| Compound | Case | Method | Remark | Etch product desorption energy [eV] |
|---|---|---|---|---|
| fluorinated (-111) facet of m-ZrO2 carrying 18.0 F per square nanometre | reaction Zr(THF)* + 4 F* → Zr vacancy + ZrF4(THF)(g) at a top Zr atom (originally bonded to 6 F; already out on the surface, 6.4 Å from its lattice site), rebuilt surface structure, A_cell = 1.33 nm² | HSE06-D3(BJ)//r2SCAN+rVV10 | not checked against measurements; includes a rearrangement of the surface; the surface has many rebuilt forms, and lower ones may exist; the surface is metastable, as it has a lower form | 3.11 |
| (01-12) InF3 surface | reaction In(tfac)* + 2 F* → In vacancy + InF2(tfac)(g) (tfac = trifluoroacetylacetonate) at a top In atom (originally bonded to 6 F), surface unit cell of 1.17 nm² | HSE06-D3(BJ)//r2SCAN+rVV10 | not checked against measurements | 4.43 |